Formula, Space group, Case, Theory, Remark, Result
Ta3Rh5, Cmmm, biaxially strained by -2.4% in the (010) plane, GGA-PBEsol, -, volume 14.7 Å³/atom
ZnRhF6, R-3, -, r²SCAN, -, largest spin moment on one atom 0.735 μB
YPo, P63/mmc, -, PET-MAD-S 1.6 (machine-learned potential), -, shear modulus (Hill average) 28.80 GPa; Young's modulus (Hill average) 73.19 GPa; elastic constant C11 86.37 GPa; elastic constant C12 31.35 GPa; elastic constant C13 36.46 GPa; elastic constant C33 98.99 GPa
SrCaMg4Al4N8, P1, biaxially strained by +0.75% in the (001) plane, vdW-DF2, -, volume 12.9 Å³/atom
SrPbCl6, R-3m, -, GGA-PBEsol, doubtful: it includes the strain energy of another functional's geometry, formation energy -1.31 eV/atom
rhombohedral tungsten disulphide, -, -, r²SCAN+D3(BJ), -, mean electron effective mass 0.57 m_e
mu-Nb6Co7, R-3m, -, r²SCAN, -, lattice constant a 4.864 Å; lattice constant c 26.38 Å; density 8.938 g/cm³; mean distance to the nearest neighbour 2.548 Å; shortest distance from Co to its first shell of neighbours 2.410 Å; longest distance from Co to its first shell of neighbours 2.926 Å
Zn5In2Se8, I-4m2, -, SevenNet-0 (machine-learned potential), -, volume 26.0 Å³/atom
NbTa3C2, C2/m, -1.5% biaxial strain in the (001) plane, r²SCAN, -, lattice constant a 9.757 Å; lattice constant b 6.146 Å; lattice constant c 7.356 Å; density 13.38 g/cm³; mean distance to the nearest neighbour 2.174 Å; shortest distance from Nb to its first shell of neighbours 2.177 Å
Hg5Se3Te2, Imm2, under 1 GPa, GGA-PBEsol, -, volume 30.5 Å³/atom
BiCrCl6, C2, same cell size and shape as BiCrBr6, DD-RSH-CAM, -, largest spin moment on one atom 3.046 μB
Zr3Se2Te4, P-3m1, biaxially strained by -1.5% in the (0001) plane, rVV10, -, volume 28.9 Å³/atom
Zr3Ru2Cu, Cmmm, -, LDA, -, calculated band gap 0.00 eV
ZrPd2Ge3, I4/mmm, -, r²SCAN, -, volume 17.6 Å³/atom
Ti4CoNi3, Cm, Cm atomic arrangement with 25% mixed pairs, r²SCAN+rVV10, -, density of states within about 0.4 eV of the Fermi level 0.715 states/eV per atom; energy relative to the Cm order with 50% unlike pairs -6.320 meV/atom
InGa3Al2As2Sb4, P1, uniaxially strained by +2% along [010], HSE, -, longest distance from Ga to its first shell of neighbours 2.706 Å; mean transverse strain -0.591 %